First-principles data

According to DFT-r2SCAN, CaGeHNaO<sub>4</sub> (P2<sub>1</sub>) has an electronic band gap at the r2SCAN level without SOC of 4.54 eV.
At the r2SCAN+rVV10 level, BaBi<sub>2</sub>O<sub>4</sub> (C2/m) shows an average QTAIM atomic volume of Ba of 23.2 Å³, an average QTAIM atomic volume of Bi of 23.6 Å³ and an average QTAIM atomic volume of O of 15.4 Å³.
According to DFT-r2SCAN, DyRuB2 (Pnma) has an elastic stiffness constant C<sub>11</sub> of 331 GPa, an elastic stiffness constant C<sub>12</sub> of 88.6 GPa, an elastic stiffness constant C<sub>13</sub> of 129 GPa, an elastic stiffness constant C<sub>22</sub> of 384 GPa, an elastic stiffness constant C<sub>23</sub> of 140 GPa and an elastic stiffness constant C<sub>33</sub> of 335 GPa.
At the DFT-r2SCAN level, AuC<sub>2</sub>GeTi<sub>4</sub> (P-6m2) shows a volume of 13.6 A^3/atom.